{"formula": "Y2VIr2Rh", "sg": "No. 12", "xc": "LAK", "remark": "doubtful: it includes the strain energy of another functional's geometry", "energy of formation [eV per atom]": -0.87}
{"formula": "V15Al", "sg": "No. 221", "case": "neutral vanadium-site vacancy (v_V) (site 1 of 4), 32-atom cell, Al-rich", "xc": "LDA", "remark": "doubtful: it includes the strain energy of another functional's geometry", "defect formation energy [eV]": 3.01}
{"formula": "SrIr2In2", "sg": "P4/nmm", "xc": "PET-MAD-S 1.6 (machine-learned potential)", "energy of formation [eV per atom]": -0.33}
{"formula": "copper chromate (CuCrO4)", "sg": "No. 63", "xc": "optB88-vdW", "net moment [μB per atom]": 0.16}
{"formula": "MgScS2(11-20) surface", "sg": "No. 166", "case": "5.4 Å film", "xc": "HSE06", "density of states within about 0.2 eV of the Fermi level [states/eV per atom]": 0.323}
{"formula": "lead polonide (PbPo)", "sg": "No. 225", "case": "(001) face, 13.1 Å film", "xc": "HSE12s", "electron affinity [eV]": 3.63}
{"formula": "Mg6SeS5", "sg": "No. 6", "xc": "HSE06", "volume [Å³ per atom]": 23.2}
{"formula": "PtAu15", "sg": "No. 187", "case": "neutral gold-site vacancy (VAu) (site 5 of 5), 32-atom cell, Pt-rich", "xc": "BEEF-vdW", "remark": "doubtful: it includes the strain energy of another functional's geometry", "defect formation energy [eV]": 0.19}
{"formula": "BeCuGaSe3(010) surface", "sg": "No. 8", "case": "3.8 Å film", "xc": "PET-OMAD-S+D3(BJ) (machine-learned potential)", "surface energy [J/m²]": 0.64}
{"formula": "TiWAlC", "sg": "No. 187", "case": "neutral aluminum-site vacancy (VAl) (next to 6 Al and 6 W), 32-atom cell", "xc": "r2SCAN", "density of states within about 0.4 eV of the Fermi level [states/eV per atom]": 0.441}
{"formula": "Ti5Al3", "sg": "Fmmm", "xc": "MACE-MPA-0 (machine-learned potential)", "bulk modulus [GPa]": 121}
{"formula": "Sc4Rh2CoZn", "sg": "No. 166", "case": "substitutional lanthanum on the scandium site (LaSc) (next to 1 Co, 4 Rh, 6 Sc and 3 Zn), 1 in 16", "xc": "r2SCAN", "substitution energy [eV]": 1.34}
{"formula": "TaNi4Ga(100) surface", "sg": "No. 12", "case": "8.5 Å film", "xc": "r2SCAN", "density of states within about 0.2 eV of the Fermi level [states/eV per atom]": 0.620}
{"formula": "Nb2MoCo(110) surface", "sg": "No. 225", "case": "8.8 Å film", "xc": "PBEsol", "net moment [μB per atom]": 0.14}
{"formula": "VRu3Si2", "sg": "No. 123", "case": "neutral ruthenium antisite on the silicon site (Ru_Si), 24-atom cell", "xc": "PBEsol", "density of states within about 0.4 eV of the Fermi level [states/eV per atom]": 0.664, "spin polarisation near the Fermi level [%]": 2.34, "net spin moment of the cell [μB]": 0.609, "largest spin moment on one atom [μB]": 0.145}
{"formula": "MgCd2Te3", "sg": "No. 9", "case": "substitutional silver on the cadmium site (AgCd) (site 2 of 2), 1 in 12", "xc": "PBEsol", "substitution energy [eV]": 1.39}
{"formula": "CuAu-type copper indium sulfide", "case": "substitutional phosphorus on the sulfur site (PS), 1 in 16", "xc": "r2SCAN", "substitution energy [eV]": 1.29}
{"formula": "Co5Pt6Cu", "case": "(010) slab, about 11 Å thick ({110} on the underlying tetragonal axes), with Fe for the outermost Co", "xc": "HSE06", "remark": "doubtful: the cells may be in different spin or electronic states, so their differences needn't come from the stated change", "work function [eV]": 4.72}
{"formula": "α-molybdenum diboride", "sg": "No. 191", "case": "substitutional nitrogen on the boron site (NB), 6.25% N", "xc": "HSE06", "density of states within about 0.4 eV of the Fermi level [states/eV per atom]": 0.261}
{"formula": "Ca3Hf2SnN6", "sg": "No. 12", "xc": "SevenNet-0 (machine-learned potential)", "transverse speed of sound in a polycrystal [km/s]": 3.323, "elastic Debye temperature [K]": 464.4}
{"formula": "Sn5Ge7", "sg": "No. 115", "case": "substitutional gallium on the germanium site (GaGe) (site 4 of 4), 1 in 14", "xc": "PET-OMAD-S (machine-learned potential)", "substitution energy [eV]": 0.09}
{"formula": "Cd2SnSeS3", "sg": "P1", "xc": "PET-OMAD-S (machine-learned potential)", "bulk modulus [GPa]": 29}
{"formula": "SrRhGe2Si", "sg": "No. 107", "case": "neutral rhodium-site vacancy (VRh), 45-atom cell", "xc": "PBEsol", "density of states within about 0.4 eV of the Fermi level [states/eV per atom]": 0.358}
{"formula": "Ba2Hf3O8(110) surface", "sg": "No. 12", "case": "17.1 Å film", "xc": "AM05", "ionization potential [eV]": 4.58}